amorphous InGaZnO₄ cooled from the melt at 270 K/ps, In atom (with a share of the trapped electrons; neighbours O at 2.10, 2.19, 2.19 and 2.20 Å; nearest metal In at 2.80 Å; 3.04 Å from the defect) at interstitial H (charge -1; as a hydroxyl; nearest metals Zn at 2.5 Å, In at 2.7 Å, Ga at 2.9 Å, In at 3.0 Å and In at 3.0 Å) by DFT (r2SCAN) (remark: a learned potential made the glass; it may ionize in a larger cell; metals trap two of the electrons, and in HSE06 such forms are almost never as stable as charge +1) → gain of s electrons in the atom's sphere (relative to the same atom without the defect) 0.11